HSE run on scandium rhodium aluminum boride Sc₂Rh₅AlB₂ (P4/mbm), phosphorus-on-boron substitution, 1/8 substitution finished: calculated gap between filled and empty levels = 0.000 eV
r²SCAN run on Ag2Cu3F8 (C2/m), (110) surface, 15.3 Å film finished: net moment = 0.23 μB/atom
PET-OMat-S+D3(BJ) (machine-learned potential) run on InGa₄PAs₄ (R3m) finished: bulk modulus = 65 GPa
GGA-PBEsol run on K₂OsO₂Cl₄ (101) surface (I4/mmm), slab thickness = 10.8 Å finished: electron affinity = 4.37 eV
GGA-PBEsol run on Hf-Fe-Cu compound Hf₅Fe₄Cu (P4/mmm), (101) face, slab thickness = 12.1 Å finished: density of states within about 0.2 eV of the Fermi level = 0.773 states/eV per atom
HSE run on BaSrZn2 (P4/mmm), neutral Ba interstitial, 32-atom cell finished: density of states within about 0.4 eV of the Fermi level = 0.647 states/eV per atom
GGA-PBEsol run on magnesium copper oxide Mg₄CuO₅ (I4/mmm), (110) face, slab thickness = 6.3 Å finished: density of states within about 0.2 eV of the Fermi level = 0.283 states/eV per atom, spin polarisation near the Fermi level = -44.60 %, largest spin moment on one atom = 0.577 μB
r²SCAN run on Co-Ni-Pd compound CoNi₄Pd (P4/mmm) finished: lattice constant a = 2.536 Å, lattice constant c = 10.61 Å, density = 9.739 g/cm³, mean distance to the nearest neighbour = 2.476 Å, mean distance from Ni to its 12 nearest neighbours = 2.516 Å
r2SCAN+rVV10 run on V3Co7 (C2/m), (100) surface, 18.6 Å film finished: calculated band gap = 0.00 eV
r²SCAN run on cobalt tellurite (CoTeO₃) (Pnma), (001) face, slab thickness = 7.9 Å (remark: not the ground state) finished: largest spin moment on one atom = 2.623 μB
HSE run on gallium sulfide Ga₃S₄ (I4₁/amd), cadmium-on-gallium substitution (4-fold site), 1/12 substitution finished: density of states within about 0.4 eV of the Fermi level = 0.201 states/eV per atom
GGA-PBEsol run on L12 PuPd3 (Pm-3m), (111) surface, 9.3 Å film finished: density of states within about 0.2 eV of the Fermi level = 6.086 states/eV per atom